Calculated properties

Mo growth on Mo(111) by thermal ALD, half-cycle A: MoO2I2, half-cycle B: NH3, doses: 10 Pa for 2 s then 100 Pa for 10 s, with 5 s purges by a mean-field microkinetic model on rev-vdW-DF2 (worse than guessing on published processes) (remark: this model missed its lab check; a real surface may go on oxidising; saturation is unsure, as dense layers rebuild the surface; no growth of Mo, with solid MoO2 favoured; that may be false, as this functional puts deposition too far uphill; the precursor alone deposits more if its residues can form a compound) => net Mo growth per cycle (300 °C) 0.00 atoms/nm², net Mo growth per cycle (400 °C) 0.051 atoms/nm²
Mo5Si3 film grown by thermal ALD from sequential MoF5 and SiH3CH3 exposures, in that order, on Si-terminated Mo5Si3(110), doses: 10 Pa for 2 s then 100 Pa for 10 s, with 5 s purges by a mean-field microkinetic model on optB88-vdW//rev-vdW-DF2 (worse than guessing on published processes) (remark: this model missed its lab check; growth from the precursor alone may be false; saturation is unsure, as dense layers rebuild the surface; no growth of Mo5Si3, with solid C favoured; that may be false, as this functional puts deposition too far uphill) => net Mo growth per cycle (100 °C) 0.00 atoms/nm², net Si growth per cycle (100 °C) 0.00 atoms/nm², net Mo growth per cycle (300 °C) 0.00 atoms/nm², net Si growth per cycle (300 °C) 0.00 atoms/nm², net Mo growth per cycle (400 °C) 0.00 atoms/nm², net Si growth per cycle (400 °C) 0.00 atoms/nm²
thermal ALD process for MoSi2 with a MoF6 dose, then a SiH2I2 dose, on Mo/Si-terminated tetragonal MoSi2(110), doses: 10 Pa for 2 s then 100 Pa for 10 s, with 5 s purges by a mean-field microkinetic model on r2SCAN+rVV10//rev-vdW-DF2 (worse than guessing on published processes) (remark: this model missed its lab check; some by-products' volatility is assumed; saturation is unsure, as dense layers rebuild the surface; no growth of MoSi2; that may be false, as this functional puts deposition too far uphill; the amount may depend on the film's assumed reach) => net Mo growth per cycle (100 °C) 0.00 atoms/nm², net Si growth per cycle (100 °C) 0.00 atoms/nm², net Mo growth per cycle (200 °C) 0.00 atoms/nm², net Si growth per cycle (200 °C) 0.00 atoms/nm²
thermal (non-plasma) ALD of Mo2N on the Mo/N-terminated β-Mo2N(001) surface, Mo(CO)6 first, then (CH3)2NNH2, doses: 10 Pa for 2 s then 100 Pa for 10 s, with 5 s purges by a mean-field microkinetic model on RPBE//rev-vdW-DF2 (worse than guessing on published processes) (remark: this model missed its lab check; the model lacks some of a nitride's states, so a lack of growth may be false; growth from the precursor alone may be false; the model has no sink for the precursor's carbon, so any that stays limits growth; saturation is unsure, as dense layers rebuild the surface; no growth of Mo2N, with solid Mo2C favoured; that may be false, as this functional puts deposition too far uphill) => net Mo growth per cycle (100 °C) 0.00 atoms/nm², net N growth per cycle (100 °C) 0.00 atoms/nm²